{"compound": "MoK2Cl4Br2", "space_group": "I4/mmm", "method": "r²SCAN", "magnetic moment per atom [μ_B/atom]": 0.22}
{"compound": "AuNi2Pt3", "space_group": "P4/mmm", "system": "at 10 GPa", "method": "r²SCAN", "magnetic moment per atom [μ_B/atom]": 0.47}